Calculated properties

Formula; Case; Functional; Remark; log10 of the ratio of the uptake rate on H-terminated Ge to that on SiOCH at 250 °C; log10 of the ratio of the uptake rate on H-terminated Ge to that on SiOCH at 350 °C
Ge(100)-(2×1), with one H on each dimer atom versus methylated amorphous SiO2 (a model of SiOCH), with 2.8 Si-CH3 and 1.4 OH per nm²; initial uptake of bis(ethylcyclopentadienyl)ruthenium with no inhibitor, precursor pressure at the surface 10 Pa; transition-state theory on HSE06-D3(BJ)//r²SCAN+rVV10 (no better than guessing on published processes); "r2SCAN+rVV10 missed its lab check on sticking probabilities; first steps on ideal surfaces, not a film's selectivity; one patch of a glass that a learned potential made; the slab may have a lower form; this approach missed its lab check on selectivity; uptake on SiOCH may be too high"; 2.4; 2.1